{"formula": "Ge1 Hf1 O8 Ti2", "sg": "P2, No. 3", "case": "-1.2% (001) biaxial strain", "xc": "r2SCAN", "cell volume per atom [Å³/atom]": 11.7}
{"formula": "barium nickel diphosphate", "sg": "P1̄, No. 2", "xc": "r2SCAN", "magnetic moment [μ_B/atom]": 0.18}
{"formula": "Mg3 O4 Zn1", "sg": "P3̄m1, No. 164", "case": "P3̄m1 atomic arrangement with 50% mixed pairs", "xc": "PBE", "calculated band-gap energy [eV]": 2.33}
{"formula": "IrCuAl2", "sg": "P4/mmm", "case": "-3% biaxial strain in the (100) plane", "xc": "PBE", "average DOS within approximately ±0.2 eV of the Fermi level [states/eV per atom]": 0.341, "strain energy E_s [meV/atom]": 14.47, "average in-plane stress (σ_xx + σ_yy)/2 (tensile > 0) [GPa]": -3.136}
{"formula": "Cs1 Cu4 Se3", "sg": "P4/mmm, No. 123", "xc": "PBEsol", "average DOS within approximately ±0.2 eV of the Fermi level [states/eV per atom]": 0.415}
{"formula": "Cu1 Mg1", "sg": "Pm3̄m, No. 221", "case": "sheared by +1.5% between the [001] and [110] axes", "xc": "PBEsol", "remark": "without LO-TO splitting", "ω_max(Γ) [1/cm]": 251}
{"formula": "Cr1 Li1 Nb1 O4", "sg": "Imma, No. 74", "xc": "LDA", "cell volume per atom [Å³/atom]": 10.2}
{"formula": "Mo4S5Se3", "sg": "Pm", "case": "-0.8% biaxial strain in the (001) plane", "xc": "HSE06@PBE", "calculated E_g^dir [eV]": 1.614}
{"formula": "C2 Si1 W1", "sg": "P6₃mc, No. 186", "xc": "PBE", "cell volume per atom [Å³/atom]": 11.8}
{"formula": "InBPSb", "sg": "R3m", "xc": "PBE+D3(BJ)", "cell volume per atom [Å³/atom]": 21.6}
{"formula": "RuNiAl2", "sg": "P4mm", "case": "+0.5% uniaxial strain along [001]", "xc": "PBE", "cell volume per atom [Å³/atom]": 12.9}
{"formula": "strontium tin oxide", "sg": "Imma, No. 74", "xc": "rigid-ion Morse (force field)", "ΔE (vs. I4/mcm phase) [meV/atom]": -0.12}
{"formula": "O6 Ru1 Sn1 Sr2", "sg": "I4/m, No. 87", "case": "[001] axis strained uniaxially by -0.8%", "xc": "PBEsol", "lattice parameter a [Å]": 5.601, "c lattice constant [Å]": 8.052, "ρ [g/cm^3]": 6.455, "average distance from each atom to its closest neighbor [Å]": 2.104, "shortest Sn–neighbor distance in the first coordination shell [Å]": 2.053, "longest center-to-vertex distance in the Sn coordination polyhedron [Å]": 2.058}
{"formula": "beta-MnO2", "sg": "P42/mnm", "case": "-1.5% biaxial strain in the (100) plane, other dimensions held", "xc": "PBEsol", "magnetic moment [μ_B/atom]": 0.00}
{"formula": "O4 Si1 Sn1", "sg": "P2₁, No. 4", "xc": "PBE", "remark": "doubtful: it includes the strain energy of another functional's geometry", "formation energy [eV/atom]": -2.03}
{"formula": "In4As3P", "sg": "P-43m", "xc": "GFN1-xTB (tight binding)", "cell volume per atom [Å³/atom]": 27.7}